Relaxed structures from a DFT study of perovskite SrZrO3 with 1 In for Zr and 1 interstitial H in 8 formula units; lowest arrangement found, stress-free

They can include metastable forms, forms that only their symmetry keeps from distorting, and reference structures, such as a clean host or a free molecule. Many lattices were held, and may come from another functional. Learned potentials proposed many of the starting structures, and made any amorphous part.

A crystal, started in the perovskite structure (1 H, 1 In, 24 O, 8 Sr and 7 Zr atoms), loosely relaxed in PBEsol with the lattice free:
41
Lattice="8.2033 -0.0155 0.0409 -0.0155 8.2567 -0.0049 0.0409 -0.0049 8.1432" pbc="T T T"
O 5.656 2.303 0.027
O 5.796 5.879 0.032
O 2.383 6.518 0.029
O 2.512 1.792 0.086
Sr 4.203 8.236 0.114
Sr 0.194 0.019 0.152
O 6.314 -0.002 1.704
O 8.192 2.319 1.713
O 0.001 5.914 1.683
O 2.373 4.146 1.844
Zr 2.03 6.219 2.04
Zr 6.177 6.189 2.047
Zr 2.07 2.074 2.098
Zr 6.151 2.055 2.099
O 1.713 0.003 2.274
O 5.967 4.123 2.407
O 4.104 6.425 2.382
O 4.11 1.85 2.694
Sr 3.932 4.336 3.9
Sr 8.114 4.108 3.966
O 6.602 1.76 4.118
O 1.618 2.367 4.069
O 1.753 5.889 4.082
O 6.491 6.47 4.102
Sr 4.292 8.054 4.233
Sr 0.197 0.033 4.282
H 4.134 2.116 4.461
O 4.19 2.305 5.449
O 4.15 5.907 5.801
O 2.322 8.209 5.763
O 6.577 4.097 5.982
In 2.072 2.059 6.141
Zr 2.078 6.194 6.138
Zr 6.282 2.019 6.17
Zr 6.212 6.157 6.16
O 5.812 8.234 6.328
O 1.926 4.166 6.528
O 0.032 6.506 6.456
O 8.195 1.713 6.594
Sr 3.988 4.146 8.056
Sr 8.166 4.092 8.091

A crystal, started in the perovskite structure (1 H, 1 In, 24 O, 8 Sr and 7 Zr atoms), loosely relaxed in PBEsol with the lattice free:
41
Lattice="8.254 0.0474 -0.0169 0.0474 8.2068 -0.0026 -0.0168 -0.0026 8.1468" pbc="T T T"
O 1.624 2.293 0.027
O 4.144 2.357 1.567
O 6.491 4.143 1.635
O 8.274 6.488 1.648
O 2.385 8.217 1.687
Zr 6.212 6.188 1.948
Zr 2.092 2.069 2.021
Zr 6.185 2.093 1.995
Zr 2.081 6.163 1.973
O 5.908 0.036 2.299
O 4.148 5.91 2.274
O 0.008 1.789 2.384
O 1.808 4.121 2.353
O 2.699 1.872 4.041
O 5.885 2.5 4.016
Sr 8.162 4.014 3.994
Sr 3.951 4.12 3.978
O 6.563 5.957 4.003
O 1.858 6.548 4.015
Sr 4.056 7.987 3.985
Sr 8.11 8.085 3.962
H 3.981 2.08 5.344
O 8.189 1.738 5.584
O 5.829 0.039 5.72
O 1.7 4.158 5.743
O 4.133 5.871 5.745
Zr 6.308 2.066 6.041
In 1.922 2.06 6.08
Zr 2.06 6.171 6.062
Zr 6.201 6.197 6.052
O 4.138 2.358 6.295
O 6.494 4.129 6.382
O 8.24 6.518 6.369
O 2.369 8.181 6.434
Sr 0.194 0.109 8.119
Sr 4.183 0.189 8.076
O 6.428 1.697 8.07
Sr 4.282 4.25 8.063
Sr 0.123 4.264 8.099
O 2.291 5.751 8.107
O 5.769 6.414 8.079

A crystal, started in the perovskite structure (1 H, 1 In, 24 O, 8 Sr and 7 Zr atoms), relaxed in PBEsol with the lattice free:
41
Lattice="8.2273 -0.0057 -0.0202 -0.0057 8.2053 0.0598 -0.0201 0.0598 8.1716" pbc="T T T"
O 2.426 5.867 0.045
Sr 0.045 0.169 0.138
O 1.693 2.357 0.075
Sr 0.027 4.206 0.218
O 4.138 2.442 1.744
O 0.017 6.365 1.701
O 2.395 8.208 1.809
O 5.857 8.209 1.791
Zr 2.09 2.062 2.083
Zr 6.172 2.058 2.066
Zr 2.075 6.156 2.067
Zr 6.186 6.151 2.05
O 0.009 1.681 2.331
O 6.521 4.107 2.335
O 1.764 4.118 2.387
O 4.133 5.936 2.439
Sr 4.128 8.034 3.884
Sr 4.095 3.986 3.997
O 2.577 1.783 4.101
O 5.718 1.796 4.097
O 1.75 6.479 4.112
O 6.508 6.468 4.103
Sr 0.032 4.382 4.176
Sr 0.052 0.102 4.27
H 4.006 1.726 5.459
O 8.171 2.376 5.547
O 5.803 4.145 5.872
O 2.435 4.198 5.878
O 4.125 6.627 5.944
Zr 6.304 2.127 6.109
In 1.923 2.135 6.162
Zr 2.058 6.215 6.169
Zr 6.177 6.21 6.155
O 6.558 0.057 6.382
O 4.134 1.798 6.443
O -0.006 5.788 6.39
O 1.659 8.22 6.49
Sr 4.078 4.064 7.966
Sr 4.086 8.073 8.128
O 6.507 2.383 8.151
O 5.818 5.923 8.192

A crystal, started in the perovskite structure (1 H, 1 In, 24 O, 8 Sr and 7 Zr atoms), relaxed in r2SCAN+rVV10 with the lattice free:
41
Lattice="8.2497 -0.0057 -0.0153 -0.0057 8.2213 0.0497 -0.0153 0.0498 8.191" pbc="T T T"
O 2.417 5.878 0.037
Sr 0.048 0.158 0.129
O 1.711 2.355 0.064
Sr 0.031 4.21 0.196
O 4.148 2.425 1.749
O 0.018 6.374 1.71
O 2.388 8.22 1.803
O 5.883 8.223 1.791
Zr 2.093 2.063 2.081
Zr 6.19 2.06 2.071
Zr 2.08 6.165 2.064
Zr 6.205 6.161 2.052
O 0.007 1.697 2.333
O 6.525 4.111 2.345
O 1.779 4.122 2.381
O 4.145 5.947 2.422
Sr 4.134 8.051 3.893
Sr 4.106 3.998 4.006
O 2.551 1.78 4.105
O 5.742 1.795 4.112
O 1.77 6.483 4.114
O 6.518 6.477 4.108
Sr 0.037 4.369 4.177
Sr 0.061 0.096 4.267
H 4.048 1.727 5.493
O 8.202 2.372 5.591
O 5.831 4.146 5.883
O 2.433 4.193 5.888
O 4.14 6.621 5.953
Zr 6.328 2.124 6.127
In 1.94 2.128 6.17
Zr 2.068 6.218 6.176
Zr 6.197 6.214 6.164
O 6.566 0.052 6.405
O -0.003 5.807 6.392
O 4.146 1.806 6.462
O 1.684 8.232 6.491
Sr 4.093 4.065 7.997
Sr 4.103 8.094 8.146
O 6.52 2.381 8.174
O 5.853 5.924 8.208

A crystal, started in the perovskite structure (1 H, 1 In, 24 O, 8 Sr and 7 Zr atoms), relaxed in LDA with the lattice free:
41
Lattice="8.1512 -0.007 -0.0248 -0.007 8.1356 0.0638 -0.0247 0.0638 8.102" pbc="T T T"
O 2.418 5.806 0.048
Sr 0.044 0.179 0.144
O 1.678 2.349 0.077
Sr 0.025 4.176 0.231
O 4.1 2.441 1.731
O 0.016 6.319 1.672
O 2.387 8.141 1.79
O 5.791 8.139 1.761
Zr 6.117 2.041 2.044
Zr 6.126 6.099 2.031
Zr 2.073 2.046 2.071
Zr 2.055 6.106 2.053
O 0.013 1.651 2.313
O 6.478 4.072 2.326
O 1.734 4.083 2.384
O 4.094 5.878 2.437
Sr 4.095 7.961 3.847
Sr 4.055 3.944 3.959
O 2.575 1.762 4.078
O 5.662 1.767 4.056
O 1.719 6.439 4.081
O 6.455 6.428 4.068
Sr 0.047 0.11 4.246
Sr 0.029 4.359 4.155
H 3.927 1.707 5.386
O 8.092 2.355 5.481
O 5.737 4.113 5.807
O 2.412 4.163 5.819
O 4.082 6.585 5.889
In 1.896 2.123 6.115
Zr 6.233 2.109 6.051
Zr 2.034 6.167 6.121
Zr 6.114 6.158 6.105
O 6.499 0.058 6.341
O -0.011 5.732 6.349
O 4.088 1.781 6.372
O 1.633 8.159 6.452
Sr 4.033 4.018 7.884
Sr 4.041 8.008 8.048
O 6.445 2.379 8.079
O 5.742 5.858 8.122
